First-principles data

Within HSE06 hybrid DFT, the (001) surface plane of iron dititanate (FeTi2O5) (Cmcm) (5.0 Å film) is found to have a calculated energy gap of 2.7 eV.
Pd3Te2 (R32) was studied in GGA-PBEsol, where its calculated energy gap equals 0.0 eV.
Within SG4, the (11-20) surface plane of Bi1 Ni1 Te1 (P3m1) (4.0 Å film) is found to have a calculated energy gap of 0.0 eV.
Within HSE06 hybrid DFT, the (100) surface plane of Rh2 Sn2 Sr1 (P4/nmm) (6.8 Å film) is found to have a calculated energy gap of 0.0 eV.
The (100) surface plane of Cu1 Hf1 Pd2 (I4/mmm) (3.9 Å film) was studied in HSE06 hybrid DFT, where its calculated energy gap equals 0.0 eV.
Within GW (G0W0 from r²SCAN), Cd2 Mg1 O3 (Cc) is found to have a calculated energy gap of 1.7 eV.
Al5 Nb1 Rh4 (P4/mmm) was studied in HISS, where its calculated energy gap equals 0.0 eV.
Bi1 Cu1 O3 (P21/c) was studied in HSE06 hybrid DFT, where its calculated energy gap equals 1.8 eV.
A 2D sheet of gold difluoride (AuF2) (Cmce) (1 layer) was studied in DFT-LDA, where its calculated energy gap equals 0.0 eV.
Within HSE12, the (100) surface of Fe3Al2B2 (Cmmm) (5.8 Å film) is found to have a calculated energy gap of 0.0 eV.
When Al1 C1 Ti2 (MAX phase, P63/mmc) is measured, the band gap is 0 eV (a metal, no gap). Within EV93, Al1 C1 Ti2 (R3m) is found to have a calculated energy gap of 0.0 eV.
Within HSEsol, a 2D sheet of Hf1 S1 Se1 (P21/m) (2 layers) is found to have a calculated energy gap of 1.4 eV.